First-principles data

r²SCAN run on Pd4InGaAl4 in No. 12, uniaxial [001] strain of -1% finished: first-shell Ga bond distance (max.) = 2.602 angstrom, avg. transverse strain εT = 0.308 %